First-principles data

monoclinic C2 N1 V4 (space group P2$_{1}$/m, No. 11) | DFT-r2SCAN | density 5.86 g/cm³ | cohesive energy 6.31 eV/atom | states at Fermi level 0.525 per eV per atom
orthorhombic Ba1 O4 Tl2 (space group Pnma, No. 62) | DFT-r2SCAN | density 9.35 g/cm³ | cohesive energy 3.95 eV/atom
orthorhombic Ca1 Cs2 O4 Th1 (space group Pnnm, No. 58) | DFT-r2SCAN | density 6.29 g/cm³ | energy above competing phases 22 meV/atom | cohesive energy 5.40 eV/atom
LaRh5As3 (space group Cmcm) | DFT-r2SCAN | density 9.40 g/cm³ | energy above competing phases 75 meV/atom | cohesive energy 5.16 eV/atom | states at Fermi level 0.47 per eV per atom
Hg11Br4Cl2 (space group C2/m) | r2SCAN+D3 | density 9.15 g/cm³ | energy above competing phases 14 meV/atom
AlSiO(OH)5 (space group P1) | r2SCAN+rVV10 | density 3.02 g/cm³ | cohesive energy 4.77 eV/atom
ScTi3B4N2 (space group R-3m) | DFT-PBE | density 4.64 g/cm³ | energy above competing phases 26 meV/atom | cohesive energy 6.89 eV/atom | states at Fermi level 0.18 per eV per atom
trigonal Br6 Hg2 Mn1 (space group P$\bar{3}$1m, No. 162) | r2SCAN+U+rVV10 | density 6.04 g/cm³ | energy above competing phases 19 meV/atom